Calculated properties

extra Mo atom in densified amorphous SiO2, q = +1, mean over supercells / HSE06 on r2SCAN geometries (remark: not checked against measurements; the glass is a bond-switching model; an electronic state is unsure) / barrier to migrate 10 Å from its lowest site: 1.23 eV
additional Mn atom in carbon-doped oxide (SiCOH) with one methyl per Si atom, q = +1, mean over supercells / r²SCAN (remark: not checked against measurements; the glass is a bond-switching model) / barrier to migrate 10 Å from its lowest site: 1.04 eV
extra Ir atom in phosphosilicate glass with one P to eight Si, q = 0, mean over supercells / r²SCAN (remark: not checked against measurements; the glass is a bond-switching model; a lower path may be missing) / barrier to migrate 10 Å from its lowest site: 2.66 eV
an extra Nb atom in amorphous InGaZnO4, charge +5, mean over cells / PBEsol on r2SCAN geometries (remark: not checked against measurements; a learned potential made the glass; a saddle is unconfirmed; a lower path may be missing) / barrier to migrate 10 Å from its lowest site: 4.60 eV